DFT results

With PBEsol on rescaled r²SCAN geometries, we obtain for an extra F atom in amorphous W2N (mean over cells, most stable site half filled in equilibrium with ideal F2 gas) (remark: not checked against measurements; a cell of the glass isn't fully settled; a most stable site has a host atom moved to another place, and a lower one may have been missed; the glass itself settled at a site, which makes this unsure; a learned potential made the glass) a log₁₀(P_gas/1 bar) at T = 25 °C of -87.7, a log₁₀(P_gas/1 bar) at T = 100 °C of -68.4 and a log₁₀(P_gas/1 bar) at T = 400 °C of -34.3.
With r2SCAN meta-GGA, we obtain for an extra F atom in amorphous Al60Ti40 (mean over cells, most stable site half filled in equilibrium with ideal F2 gas) (remark: not checked against measurements; a learned potential made the glass) a log₁₀(P_gas/1 bar) at T = 25 °C of -117.5, a log₁₀(P_gas/1 bar) at T = 100 °C of -92.1 and a log₁₀(P_gas/1 bar) at T = 400 °C of -47.2.